Li3Y3MnS8 in R-3m / DFT-r2SCAN / conduction-band effective mass: 0.94 m_e
Rb4La3CeO8 in R-3m / r2SCAN+U / conduction-band effective mass: 0.72 m_e
CoFe(PO4)2 in P21/m / r2SCAN+U / conduction-band effective mass: 21.00 m_e
Cs3NpF6 in C2/m / DFT-r2SCAN / conduction-band effective mass: 0.50 m_e
ordered ZnSe0.5S0.5 in P-4m2 / DFT-r2SCAN / conduction-band effective mass: 0.17 m_e
Ra2AcUO6 in Fm-3m / r2SCAN+U / conduction-band effective mass: 0.45 m_e
InSb4F13 in I-4 / DFT-r2SCAN / conduction-band effective mass: 1.40 m_e
In2GaBr3 in Immm / r2SCAN+rVV10 / conduction-band effective mass: 0.30 m_e
Na3EuF7 in Cm / DFT-r2SCAN / conduction-band effective mass: 14.00 m_e
PbCrPa2O8 in Cmmm / DFT-r2SCAN / conduction-band effective mass: 1.20 m_e
barium indium niobate (Ba2InNbO6) in P4/mmm / DFT-r2SCAN / conduction-band effective mass: 0.50 m_e
K2B12F12·2H2O in P21/c / DFT-r2SCAN / conduction-band effective mass: 0.76 m_e
Na2NpF8 in I4/mmm / DFT-r2SCAN / conduction-band effective mass: 35.00 m_e
niobium pentoxide (Nb2O5) in P1 / DFT-r2SCAN / conduction-band effective mass: 0.75 m_e [experiment: Nb2O5 (α): electron mass 4 m_e (oxygen-deficient, n-type, Seebeck effect)]
Ca2TaN3 in Cmc21 / DFT-r2SCAN / conduction-band effective mass: 0.56 m_e
C16H30NiO6 in P-1 / r2SCAN+rVV10 / conduction-band effective mass: 18.00 m_e
Ta2Ru3Si2 in R3m / DFT-r2SCAN / conduction-band effective mass: 0.31 m_e
manganese molybdate (MnMoO4) in I-4 / r2SCAN+U+rVV10 / conduction-band effective mass: 3.80 m_e
K3TlS3 in C2/m / r2SCAN+rVV10 / conduction-band effective mass: 0.42 m_e
C4HCl2NO2 in P21/c / r2SCAN+rVV10 / conduction-band effective mass: 3.20 m_e
Na5PuO4 in C2/m / DFT-r2SCAN / conduction-band effective mass: 0.65 m_e
Tl3InBr4 in I4/mmm / r2SCAN+rVV10 / conduction-band effective mass: 0.31 m_e
NiGeO3 in Pmma / r2SCAN+U / conduction-band effective mass: 0.34 m_e
Cs2PaI4Br2 in C2/m / r2SCAN+rVV10 / conduction-band effective mass: 27.00 m_e
Pb3SnBr8 in R-3m / r2SCAN+rVV10 / conduction-band effective mass: 0.50 m_e
C6H6N2OS2 in P21 / r2SCAN+rVV10 / conduction-band effective mass: 14.00 m_e
Mn2O(PO4) in C2/c / r2SCAN+U / conduction-band effective mass: 5.80 m_e
Ruddlesden–Popper K2La2Ti3O10 / DFT-r2SCAN / conduction-band effective mass: 0.68 m_e
BaLaFeO4 in Pnma / r2SCAN+U / conduction-band effective mass: 10.00 m_e
CsMnInCl4 in P21/m / r2SCAN+U+rVV10 / conduction-band effective mass: 1.10 m_e
K3Nd(C2O4)3·3H2O in P-1 / r2SCAN+rVV10 / conduction-band effective mass: 42.00 m_e
huangite (CaAl6(SO4)4(OH)12) / r2SCAN+rVV10 / conduction-band effective mass: 0.52 m_e